According to PBEsol+DMFT, molybdenum copper sulfide (MoCu3S4) (P-43m, no. 215) has a largest local d moment surviving at long times in the paramagnet of 0.660 μB, a largest instantaneous d-shell magnetic moment of 1.807 μB and a quasi-particle mass in units of the bare band mass of 1.389. At the PBEsol+DMFT level, TaNbAs2 (Imm2) (-2.4% biaxial strain in the (001) plane) shows a theoretical electronic band gap of 0.00 eV. At the PET-MAD-S 1.6 (machine-learned potential) level, radium cadmium phosphide (RaCd2P2) (P-3m1, no. 164) (remark: without LO-TO splitting) shows a highest optical phonon frequency at Γ of 287 cm-1. According to HSE12, ZrPt2SSe5 (P3m1, no. 156) (same cell size and shape as VPt2SSe5) has a theoretical electronic band gap of 0.00 eV. According to optB88-vdW, Pb4CdS2Te3 (Cm, no. 8) (at 4 gigapascals) has a theoretical electronic band gap of 0.31 eV. At the PET-OMat-S (machine-learned potential) level, W5Mo intermetallic (C2/m, no. 12) shows an average volume per atom of 16.1 Å^3/atom. According to r²SCAN+D3(BJ), W2VS3Se3 (Cm, no. 8) (-1.5% isotropic strain within the (100) plane) has an average DOS within approximately ±0.2 eV of the Fermi level of 0.376 states/eV per atom, an E(ε) − E(0) of 4.090 meV atom⁻¹ and an average in-plane stress (σ_xx + σ_yy)/2 (tensile > 0) of -2.248 GPa. According to MACE-MPA-0 (machine-learned potential), V5Al4 intermetallic (I4/mmm, no. 139) (-1% isotropic strain within the (110) plane) has an average volume per atom of 14.0 Å^3/atom. According to PET-OMat-S (machine-learned potential), barium strontium ruthenium oxide (BaSrRu2O6) (Imm2, no. 44) (uniaxial [001] strain of +0.75%) has an average volume per atom of 12.9 Å^3/atom. According to r²SCAN+rVV10, nickel cobalt silicide (Ni6CoSi7) (P4/mmm, no. 123) (-0.5% isotropic strain within the (100) plane) has an average DOS within approximately ±0.4 eV of the Fermi level of 0.331 states/eV per atom. According to mBJ, hafnium orthosilicate (Cmmm, no. 65) (-2.4% isotropic strain within the (010) plane) has a harmonic average of the effective mass of holes over crystal directions of 1.998 mₑ. According to LDA, Cu2ZnBr2I2 (P1, no. 1) (remark: doubtful: it includes the strain energy of another functional's geometry) has a formation energy from the elements of -0.66 eV atom⁻¹.